Computed values

When the scandium copper antimonide Sc6CuSb2 (P-62m) is calculated with r2SCAN, the elastic tensor component C11 is 140 GPa, the elastic tensor component C12 is 46.8 GPa, the elastic tensor component C13 is 54.1 GPa, the elastic tensor component C33 is 95.9 GPa and the elastic tensor component C44 is 52.7 GPa.

When the yttrium magnesium cobalt oxide Y2MgCoO6 (P2_1/c) is calculated with r2SCAN+U, the number of electrons in occupied 4d states per Y atom is 1.2, the occupied Y 4d band center relative to the valence band maximum is -2.58 eV, the number of electrons in occupied 3d states per Co atom is 6.9, the occupied Co 3d band center relative to the valence band maximum is -3.32 eV, the number of electrons in occupied 2p states per O atom is 5.0 and the occupied O 2p band center relative to the valence band maximum is -2.08 eV.